Simulation summary

Within HSE03, monoclinic Ni2AgCu5 (C2/m) (+3% uniaxial strain along [001]) is found to have a computed band-gap energy of 0.0 eV.